First-principles data

Within DD-r²SCAN, interstitial H next to interstitial N in wurtzite AlN (P63mc) (in its lowest form at each charge) (remark: not checked against measurements) is found to have a (1+/0) donor level above the valence band of 2.40 eV, a ∂(ε(+1/0) − E<sub>VBM</sub>)/∂P of -7 meV/GPa and a pressure coefficient of the depth of the (+1/0) charge transition level below the conduction band edge of 51 meV/GPa.

Within DD-RSH-CAM, interstitial Cu in HfO2 (Pca21) (remark: a lower state may be missing; the carriers may be the host's own; less sure for a partly filled d or f shell; this method missed its lab check) is found to have a (2+/1+) double donor level above the valence band of 3.46 eV, a (2+/1+) double donor level below the conduction band of 3.65 eV, a (1+/1-) transition level above the valence band of 5.57 eV and a (1+/1-) transition level below the conduction band of 1.53 eV.

Within HSE, an Pt atom at an interstitial site inside a suspended 2H-MoS<sub>2</sub> monolayer (remark: the same atoms are lower as another defect; a charge is only barely stable; such values missed their lab check) is found to have a (2+/1+) double donor level above the valence band of 0.02 eV, a (2+/1+) double donor level below the conduction band of 2.20 eV and an ε(+2/+1) vs. vacuum of -6.35 eV.

Within dielectric-dependent range-separated hybrid r²SCAN, O<sub>2</sub> incorporated substitutionally on the sulfur sublattice of a free-standing GaS monolayer (remark: the defect holds the carrier little better than the perfect sheet does; an unsure charge correction; such values missed their lab check) is found to have a (1-/2-) double acceptor level above the valence band of 4.49 eV, a (1-/2-) double acceptor level below the conduction band of -0.20 eV and an ε(-1/-2) vs. vacuum of -2.85 eV.